DFT results

rev-vdW-DF2//r2SCAN+rVV10 predicts that the etch step (*N)2(*NH)Si(OH) + HF(g) + H2O(g) → (*N)2(*NH)SiF + H2O(g) + H2O(g) (HF replacing OH, with H2O as the proton's relay) on β-phase Si₃N₄ (0001) surface functionalized with NH₂ at 6.0 groups/nm² and NH at 6.0 groups/nm² (1.50 nm² surface cell) (remark: r2SCAN+rVV10 missed its lab check on barriers; a higher saddle may lie on the way) has a forward barrier from the adsorbed state of 1.61 eV, an energy of the transition state with respect to the infinitely separated reactants of 0.34 eV and an Ea,rev (from adsorbed products) of 1.49 eV.
rev-vdW-DF2//r2SCAN+rVV10 gives the reaction O-H* + ZnCl2 → O-ZnCl* + HCl (first ligand exchange) on hydroxylated β-Ga2O3(010), with 5.8 terminal OH and 5.8 bridging OH per nm² (1.37 nm² cell) (remark: r2SCAN+rVV10 missed its lab check on barriers; a higher saddle may lie on the way; a lower path may exist; the saddle covers only a later part of the step) an activation energy from the start of the reaction path of 1.08 eV, an ETS − E(separated reactants) of -0.29 eV and an Ea,rev (from adsorbed products) of 0.68 eV.
HSE06-D3(BJ)//r2SCAN+rVV10 gives the etch step (*Si)2(*SiF)SiF → (*Si)2SiF2 + *Si (F moving from its neighbour; once the site has reacted with 1 F2) on bare Si(100)-p(2×2) buckled-dimer surface (1.18 nm² surface cell) (remark: r2SCAN+rVV10 missed its lab check on barriers) an Ea of 1.97 eV and a reverse activation energy of 0.46 eV.
rev-vdW-DF2//r2SCAN+rVV10 gives the reaction O-H* + MoOCl4 → O-MoCl4(OH)* on TiN(111) covered by a complete O layer continuing the N sublattice, with H on one third of the O atoms (0.93 nm² supercell) (remark: r2SCAN+rVV10 missed its lab check on barriers; includes a rearrangement of the surface) an activation energy Ea referenced to the adsorbed state of 0.62 eV.
r2SCAN+rVV10 predicts that the reaction C (adatom) + Ge (top layer) → C (top layer) + Ge (adatom) (an adatom's exchange into the top layer) on bare Ge(001)-2×1 surface (2.56 nm² surface cell) (remark: not checked against measurements) has a ΔE‡ (from an intermediate) of 0.23 eV, a reverse activation energy from an intermediate of 0.82 eV and an overall reaction barrier, maximum energy rise from any state to a subsequent state of 0.23 eV.
ωB97M-V//r2SCAN+rVV10 gives the reaction Si-H* + SiMe3(NMe2) → Si-NMe2* + SiHMe3 (SiMe3(NMe2) = (dimethylamino)trimethylsilane) on 4H-SiC(0001), with one H on each top Si atom (0.98 nm² cell) (remark: r2SCAN+rVV10 missed its lab check on barriers; on the hexagonally stacked one of this polytype's two terraces) an activation energy Ea referenced to the adsorbed state of 3.34 eV and an energy of the transition state with respect to the separated reactants of 2.82 eV.
RPBE//r2SCAN+rVV10 gives the reaction BH3(g) → BH2* + H* (dissociative adsorption) at the two atoms of one dimer (bare Si and bare Si) on clean Si(001)-2×1, with one Ga atom in the nearest like top site that isn't bonded to the site (2.36 nm² cell) (remark: r2SCAN+rVV10 missed its lab check on barriers) an Ea (relative to the adsorbed state) of 0.08 eV, an ETS − E(separated reactants) of -1.57 eV and a reverse activation energy of 0.05 eV.
rev-vdW-DF2//r2SCAN+rVV10 gives the etch step *ReCl4 + *Cl → ReCl5(g) (the Re is an adatom, and takes Cl from the terrace) on Re(0001) with a terrace Cl density of 5.7 per nm² (1.05 nm² surface cell) (remark: not checked against measurements; the saddle may be that of another motion) an Ea of 0.42 eV.
rev-vdW-DF2//r2SCAN+rVV10 predicts that the reaction O-Si(SiCl3)Cl2* + H2O + H2O → O-Si(SiCl3)Cl(OH)* + HCl + H2O (co-reactant's ligand exchange; following O-H* + Si2Cl6 → O-Si(SiCl3)Cl2* + HCl; the grafted Si is bonded to one O of the surface; SiCl3 = trichlorosilyl) on alpha-cristobalite SiO₂ (101) surface, single silanol coverage 4.9 /nm² (1.63 nm² surface cell) (remark: r2SCAN+rVV10 missed its lab check on barriers) has an Ea (relative to the adsorbed state) of 0.64 eV, an ETS − E(separated reactants) of -0.48 eV, an Ea,rev (from adsorbed products) of 0.20 eV and a ΔE‡_overall, largest rise from any state to a subsequent one, desorption step included of 1.19 eV.
HSE06-D3(BJ)//r2SCAN+rVV10 gives the reaction C4H9O2* + H* → C4H10O2 at a full inhibitor layer of butanal (bound by butanal + H* → C4H9O*; 3.0 per nm²) on hydroxylated m-ZrO₂(1̄11), bridging OH coverage 4.5 nm⁻² (1.33 nm² supercell) (remark: r2SCAN+rVV10 missed its lab check on layers' densities and losses; the reference surface relaxed to a lower form) an Ea of 1.06 eV, a reaction energy to the adsorbed products of 0.75 eV, an energy of reaction to the separated products of 2.53 eV and a reaction energy for desorption of the gaseous product of 1.78 eV.
HSE06-D3(BJ)//r2SCAN+rVV10 gives the reaction C (second layer) + Ge (top layer) → C (top layer) + Ge (second layer) (direct exchange between the top two layers; the two bonded atoms swap places directly, with no adatom or vacancy to help) on clean Si(001)-(2×1) capped with a single atomic layer of Ge (2.36 nm² surface cell) (remark: not checked against measurements) an Ea of 2.59 eV and a reverse activation energy of 2.46 eV.
ωB97M-V//r2SCAN+rVV10 gives the reaction Si2H6(g) + Cl* → SiH3* + SiH3Cl(g) (exchange with a surface group; the two bonds swap partners) at a surface Ge atom next to Ge on Cl-passivated Si(001)-(2×1) (2.36 nm² surface cell) (remark: not checked against measurements) an Ea (relative to the adsorbed state) of 2.13 eV, an ETS − E(separated reactants) of 1.87 eV and an Ea,rev (from adsorbed products) of 2.73 eV.
rev-vdW-DF2//r2SCAN+rVV10 predicts that the reaction N-AlMe(OiPr)* + NH2 → N-Al(OiPr)(CH2)* + NH3 (hydrogen abstraction by a radical; following N-H* + AlMe2(OiPr) → N-AlMe(OiPr)* + CH4; the grafted Al is bonded to one N and one NH2 of the surface) on (101̄0)-oriented AlN functionalized with a single NH₂ at every surface Al site and a single H at every surface N site (0.93 nm² supercell) (remark: not checked against measurements) has a forward barrier from the adsorbed state of 0.06 eV, a barrier height measured from the separated reactants of -0.19 eV, an activation barrier for the reverse reaction, starting from the adsorbed products of 0.56 eV and an effective activation barrier E_eff (maximum height of any state above any preceding state, desorption included) of 0.23 eV.
r2SCAN+rVV10 gives the reaction [C4H4N]* + MoCl5 → Cl* + [C4H4N]MoCl4* at a full inhibitor layer of pyrrole (bound by pyrrole → C4H4N* + ½ H2; 4.6 per nm²) on clean (110) surface of molybdenum (1.54 nm² supercell) (remark: not checked against measurements; an unconfirmed saddle; the adsorbed precursor is ionized, so this holds only at about one per cell) an activation energy Ea referenced to the adsorbed state of 1.47 eV.
HSE06-D3(BJ)//r2SCAN+rVV10 with a CCSD(T) cluster correction gives the reaction H2Se(g) → SeH* + H* (dissociative adsorption) at two bonded surface atoms (bare Ge and bare Ge) on H-terminated Ge(110) except at the reaction site (1.36 nm² surface cell) (remark: r2SCAN+rVV10 missed its lab check on barriers) an Ea (relative to the adsorbed state) of 0.36 eV, an ETS − E(separated reactants) of -0.39 eV and a reverse activation energy of 1.76 eV.
r2SCAN on r2SCAN+rVV10 geometries gives the reaction Nb-O + H2O → Nb-OH + H-O of one molecule with one Nb-O bond in Nb₂O₅ in the amorphous state (a single typical 2 Å bond between the attacked Nb (bound to 6 O) and the leaving O (bound to 2 Nb, bond angle 163°)) (remark: barely checked against measurements; a learned potential made the glass; other bonds change too; probably about 0.2 eV too low, to judge by coupled cluster on molecules; the search is unsure in glasses with a metal; includes the molecule's move from another atom, where it may react more easily; the attacked bond doesn't fully break) a reaction barrier measured from the molecule's most stable state beside the bond of 1.34 eV.
r2SCAN+rVV10 gives the etch step *Hf + *OH + HCl(g) + H2O(g) → *Hf-Cl + H2O(g) + H2O(g) (HCl turning OH into H2O, with H2O as the proton's relay) on amorphous HfO2 with 6.7 OH per nm² (1.19 nm² cell) (remark: not checked against measurements; no saddle was found; one patch of a glass that a learned potential made; the barrier from the intact adsorbed state is unknown) an activation energy from the initial state of 0.00 eV and a max_(i<j) (Ej − Ei) along the reaction path, including desorption of 1.32 eV.
r2SCAN+rVV10 predicts that the reaction C5HF6O2* + H2 → Hhfac + H* at a full inhibitor layer of hexafluoroacetylacetone (enol) (bound by Hhfac → C5HO2F6* + ½ H2; 2.5 per nm²) on clean (0001) surface of ruthenium (1.57 nm² supercell) (remark: this method missed its lab check on layers' densities and losses; the adsorbed molecule has a nearly broken bond) has an activation energy Ea referenced to the adsorbed state of 0.44 eV.
RPBE//r2SCAN+rVV10 predicts that the reaction Hacac → C5H7O2* + H* (by C-H scission, with further changes of bonds; Hacac = acetylacetone (enol)) on bare C54-phase TiSi₂(001) (1.57 nm² supercell) (remark: r2SCAN+rVV10 missed its lab check on barriers; the slab has a lower form) has an activation energy Ea referenced to the adsorbed state of 1.52 eV and an energy of the transition state with respect to the separated reactants of 0.76 eV.
RPBE//r2SCAN+rVV10 predicts that the reaction CF3COOH → O2CCF3* + H* on bare Cu(111) (0.88 nm² cell) (remark: r2SCAN+rVV10 missed its lab check on barriers) has an activation energy Ea referenced to the adsorbed state of 0.65 eV and an energy of the transition state with respect to the separated reactants of 0.83 eV.
rev-vdW-DF2//r2SCAN+rVV10 predicts that the ligand transfer F* + Al(CH3)3 → CH3* + AlF(CH3)2, which hands CH3 to a top Ca atom (originally bonded to 7 F) on (111) facet of CaF₂ (1.52 nm² surface cell) (remark: r2SCAN+rVV10 missed its lab check on barriers; no saddle was found; the barrier may be largely the molecule's release from another site; the ligand ends on another atom) has an activation energy Ea, referenced to the adsorbed state of 2.32 eV.
r2SCAN+rVV10 predicts that the reaction C4H10N* → C4H8 + NH2* at a full inhibitor layer of butylamine (bound by BuNH2 → C4H10N* + ½ H2; 6.1 per nm²) on bare W(110) (1.48 nm² cell) (remark: this method missed its lab check on layers' densities and losses) has an Ea of 1.68 eV, a largest Ea from a path minimum of 1.82 eV, a reaction energy to the adsorbed products of 1.44 eV, an energy of reaction to the separated products of 1.79 eV and a reaction energy for desorption of the gaseous product of 0.35 eV.
rev-vdW-DF2 on r2SCAN+rVV10 geometries gives the reaction Si-O + H2O → Si-OH + H-O of one molecule with one Si-O bond in borophosphosilicate glass with three B and two P to 14 Si (modelled as Si28B6P4O75) (mean over 3 typical bonds) (remark: barely checked against measurements; the glass is a bond-switching model; probably about 0.2 eV too low, to judge by coupled cluster on molecules; at some sites a higher saddle may lie on the way; at some sites it includes the molecule's move from another atom, where it may react more easily) a reaction barrier measured from the molecule's most stable state beside the bond of 1.71 eV.
r2SCAN+rVV10 gives the reaction AlMe3 → AlMe2* + Me* (AlMe3 = trimethylaluminium) on Cu2O(100) with 5.6 bridging OH per nm² (a model of copper's native oxide) (1.43 nm² cell) (remark: this method missed its lab check on barriers; the saddle covers only part of the step) an activation energy Ea referenced to the adsorbed state of 1.04 eV and an energy of the transition state with respect to the separated reactants of -0.39 eV.
r2SCAN+rVV10 gives the etch step *TaCl3 + *Cl → TaCl4(g) (the Ta is an adatom, and takes Cl from the terrace) on Ta(110) with a terrace Cl density of 0.8 per nm² (1.23 nm² surface cell) (remark: not checked against measurements; a higher saddle may lie on the way; its electronic state is in doubt) an Ea of 0.80 eV and a reverse activation barrier relative to the adsorbed products of 0.05 eV.
r2SCAN+rVV10 gives the reaction BuSH → SH* + C4H9* (BuSH = butanethiol) on Co(0001) surface with a full monolayer of hydrogen adsorbed at fcc sites (0.84 nm² supercell) (remark: this method missed its lab check on barriers) an activation energy Ea referenced to the adsorbed state of 1.91 eV and an energy of the transition state with respect to the separated reactants of 1.32 eV.
r2SCAN+rVV10 gives the reaction Si-C + H2O → Si-OH + H-C of one molecule with one Si-C bond in amorphous SiBCN containing 8 atomic percent hydrogen (modeled as Si₂₈B₂₄N₅₄C₈H₁₀) (at the bond with the lowest TS energy found) (remark: barely checked against measurements; the glass is a bond-switching model; this glass's gap and easiest reactions may be those of defects; probably about 0.2 eV too low, to judge by coupled cluster on molecules; the molecule may have easier ways to react; a higher saddle may lie on the way) a reaction barrier measured from the molecule's most stable state beside the bond of 0.37 eV.
r2SCAN+rVV10 gives the etch step *IrO2 + *O → IrO3(g) (the Ir is an adatom, and takes O from the terrace) on Ir(111) with a terrace O density of 1.0 per nm² (1.02 nm² surface cell) (remark: not checked against measurements; a higher saddle may lie on the way) an Ea of 1.09 eV and a reverse activation barrier relative to the adsorbed products of 0.12 eV.
HSE06-D3(BJ)//r2SCAN+rVV10 gives the reaction Al(CH3)3(g) → Al(CH3)2* + CH3* (dissociative adsorption) at the two atoms of one dimer (bare As and bare As) on clean GaAs(001)-β2(2×4) (the dimer is a top one, 2.55 nm² cell) (remark: r2SCAN+rVV10 missed its lab check on barriers; a higher saddle may lie on the way) an Ea (relative to the adsorbed state) of 1.90 eV, an ETS − E(separated reactants) of 0.55 eV and a reverse activation energy of 2.09 eV.
RPBE//r2SCAN+rVV10 gives the reaction As (adatom) + Si (top layer) → As (top layer) + Si (adatom) (an adatom's exchange into the top layer) on clean strained Si(001)-(2×1), ε∥ = +1.5% (2.44 nm² surface cell) (remark: not checked against measurements; a bare dimer is flat rather than buckled in some state; a structure isn't fully relaxed; on this stretched face a flat dimer may be lower; the path was followed in a higher electronic state) an Ea of 1.30 eV and a reverse activation energy from an intermediate of 1.37 eV.